First-principles data

| formula | system | method | remark | energy of adsorption, negative when adsorption is favorable [eV] |
|---|---|---|---|---|
| MeOH adsorbed on InP(100)-(2×2), ending in P dimers with one H each | intact molecule, surface coverage 0.72 nm^-2 | r²SCAN+rVV10 | not checked against measurements | -0.51 |